wurtzite aluminum nitride, Ru dopant on an Al site (RuAl), charge 0, spin 1/2, about C1 symmetry, nucleus: Ru with 4 N at 2.01 to 2.10 Å, part of the defect and with the most spin by DD-PBE0 on HSE06 geometries (remark: transition-metal guests' couplings missed their lab check; the orbital term is left out, and may be large) => isotropic ¹⁰¹Ru hyperfine coupling a 54.7 MHz, axial ¹⁰¹Ru hyperfine coupling b (A∥ = a + 2b) 28.3 MHz